Calculations on CaGeO3 (C2/c) with DFT (r2SCAN) yield a maximum phonon frequency of 902 cm^-1, a highest longitudinal-optic mode frequency at the Brillouin zone centre of 891 cm^-1, an average phonon frequency of 374 cm^-1, a Debye temperature from the first moment of the phonon density of states of 717 K, a widest gap in the phonon density of states of 145 cm^-1 and a zero-point vibrational energy of 69.5 meV atom⁻¹.

With r²SCAN+rVV10, we obtain for ordered NbTe0.5S1.5 (Pm) (remark: may be too low, without LO-TO splitting) a maximum phonon frequency of 373 cm^-1.